Simulation summary

m-ZrO2, Cl-on-O substitution next to a Ta-on-Zr substitution, charge +1, spin 1/2, on the O site with 3 Zr at a mean 2.09 Å, about C1 symmetry, nucleus: Zr with 7 O at 2.04 to 2.32 Å, 4.0 Å from the atom with the most spin by DD-PBE0 on HSE06 geometries (remark: hardly checked against measurements for such a metal; the isotropic part is numerically unsure by about 3 MHz; the isotropic part lacks core polarization) → isotropic ⁹¹Zr hyperfine coupling a 4.54 MHz
reaction Al(N(CH3)2)(acac)* → Al(N(CH3)2)* + acac* on Al-terminated NiAl(100), acac: acetylacetonate by RPBE//rev-vdW-DF2 → activation barrier from the adsorbed reactant 0.68 eV